r²SCAN ΔSCF on r²SCAN+rVV10 geometries run on half-monolayer (2×1) phase of O in triply coordinated sites on Mo(110), surface Mo atom (bonded to O and 10 Mo, and to O of the adsorbate; 1.1 Å below the adsorbate-free surface's top heavy atom; one of 3 alike) beside reacted RuO4 (split into O3Ru (on Mo) and O (on Mo)), adsorption density 0.89 nm⁻² (remark: its lab check passed, but had no case like this; other products may be lower) finished: Mo 3d5/2 core-level binding energy relative to EF (calibrated against one experimental peak) = 228.26 eV, ΔEB(Mo 3d5/2) relative to the substrate line = 0.37 eV, initial-state Mo 3d5/2 chemical shift referenced to the substrate signal = 0.44 eV, final-state (screening) contribution to the Mo 3d5/2 binding energy shift from the substrate line = -0.07 eV